Calculated properties

DFT (PBEsol) run on cubic O3PbZr in Pm-3m, cubic, at the lattice parameters of BaZrO3 finished: frequency of the lowest Γ-point optical mode (negative values denote imaginary frequencies) = -131.0 cm-1, average high-frequency dielectric constant = 6.984, direction-averaged n(0) = 2.643, optical anisotropy Δn (n_e − n_o) = 0.000; vs measured: unstrained O3PbZr (Pbam): electronic permittivity = 4.8, refractive index = 2.2 (at 589 nm, greatest principal value)
PET-MAD-S 1.6 (machine-learned potential) run on trigonal MoZr2N3 (molybdenum zirconium nitride) in P-3m1, trigonal finished: frequency of the lowest Γ-point optical mode (negative values denote imaginary frequencies) = 126.1 cm-1
SevenNet-0+D3(BJ) (machine-learned potential) run on trigonal Hf2ZrSe6 (hafnium zirconium selenide) in P-3m1, trigonal, +0.8% biaxial strain parallel to (0001) finished: frequency of the lowest Γ-point optical mode (negative values denote imaginary frequencies) = 18.43 cm-1
rigid-ion Morse (force field) run on tetragonal O8Si2SnTi in I-4m2, tetragonal finished: frequency of the lowest Γ-point optical mode (negative values denote imaginary frequencies) = 44.14 cm-1
DFT (PBE) run on hexagonal InAlSe3 (indium aluminum selenide) in P63/mmc, hexagonal finished: frequency of the lowest Γ-point optical mode (negative values denote imaginary frequencies) = -79.75 cm-1
PET-OMAD-S (machine-learned potential) run on ScNbGe4 in F222 finished: frequency of the lowest Γ-point optical mode (negative values denote imaginary frequencies) = 92.20 cm-1
PET-OMat-S (machine-learned potential) run on hexagonal Rb5CuSe3 (rubidium copper selenide) in P-62m, hexagonal finished: frequency of the lowest Γ-point optical mode (negative values denote imaginary frequencies) = 24.46 cm-1
vdW-DF-cx run on trigonal AlHPbSi in P3m1, trigonal finished: frequency of the lowest Γ-point optical mode (negative values denote imaginary frequencies) = -26.42 cm-1
DFT (PBE) run on orthorhombic Ba2ZrTiO6 (barium zirconium titanium oxide) in Amm2, orthorhombic, -1% biaxial strain parallel to (100) finished: frequency of the lowest Γ-point optical mode (negative values denote imaginary frequencies) = 85.60 cm-1
DFT (PBEsol) run on Cd5HgSe6 in P3m1 finished: frequency of the lowest Γ-point optical mode (negative values denote imaginary frequencies) = 18.19 cm-1
PET-OMAD-S (machine-learned potential) run on tetragonal NiS (nickel sulfide) in P42/mmc, tetragonal finished: frequency of the lowest Γ-point optical mode (negative values denote imaginary frequencies) = 163.3 cm-1
r²SCAN+D3(BJ)-ATM run on CaZnC2O6 in R-3 finished: frequency of the lowest Γ-point optical mode (negative values denote imaginary frequencies) = 130.3 cm-1, average high-frequency dielectric constant = 2.912, direction-averaged n(0) = 1.706, optical anisotropy Δn (n_e − n_o) = -0.200; vs measured: refractive index = 1.75 (minrecordite, at 589 nm, in the basal plane)
PET-OMat-S (machine-learned potential) run on GaB2N2Sb in P3m1 finished: frequency of the lowest Γ-point optical mode (negative values denote imaginary frequencies) = 101.1 cm-1
DFT (PBEsol) run on trigonal AlAs2Ga2N in P3m1, trigonal finished: frequency of the lowest Γ-point optical mode (negative values denote imaginary frequencies) = 54.16 cm-1
PET-OMat-S (machine-learned potential) run on ω-Ti finished: frequency of the lowest Γ-point optical mode (negative values denote imaginary frequencies) = 97.99 cm-1
DFT (r2SCAN) run on trigonal Cd3SSeTe in P3m1, trigonal, +3% biaxial strain parallel to (0001) finished: frequency of the lowest Γ-point optical mode (negative values denote imaginary frequencies) = 29.05 cm-1
PET-OMAD-S (machine-learned potential) run on rhombohedral AuScO2 (gold scandium oxide) in R-3m, rhombohedral finished: frequency of the lowest Γ-point optical mode (negative values denote imaginary frequencies) = 103.7 cm-1
DFT (PBEsol) run on tetragonal HfSn3O8 (hafnium tin oxide) in I-42m, tetragonal finished: frequency of the lowest Γ-point optical mode (negative values denote imaginary frequencies) = -116.7 cm-1, average high-frequency dielectric constant = 5.250, direction-averaged n(0) = 2.291
MACE-MPA-0 (machine-learned potential) run on rhombohedral AlBP2 in R3m, rhombohedral finished: frequency of the lowest Γ-point optical mode (negative values denote imaginary frequencies) = 130.2 cm-1
PET-OMat-S (machine-learned potential) run on cubic Rb2PbCuBr6 (rubidium lead copper bromide) in Fm-3m, cubic finished: frequency of the lowest Γ-point optical mode (negative values denote imaginary frequencies) = -25.58 cm-1
GFN1-xTB (tight binding) run on cubic ordered BeSe0.75S0.25 in P-43m, cubic, -3% biaxial strain parallel to (111) finished: frequency of the lowest Γ-point optical mode (negative values denote imaginary frequencies) = 168.0 cm-1
PET-MAD-S 1.6 (machine-learned potential) run on orthorhombic BCGa2W2 in Amm2, orthorhombic finished: frequency of the lowest Γ-point optical mode (negative values denote imaginary frequencies) = 24.86 cm-1
MACE-MPA-0 (machine-learned potential) run on orthorhombic Mg2CuO3 (magnesium copper oxide) in Immm, orthorhombic finished: frequency of the lowest Γ-point optical mode (negative values denote imaginary frequencies) = 156.0 cm-1
SevenNet-0 (machine-learned potential) run on tetragonal Sr2SnNbO6 (strontium tin niobium oxide) in P4/mmm, tetragonal finished: frequency of the lowest Γ-point optical mode (negative values denote imaginary frequencies) = 36.72 cm-1